Simulation summary

At the N12-SX level, a KCdSbCl6(11-20) slab (P312) (13.7 Å film) shows an electron affinity (EA) of 2.8 eV.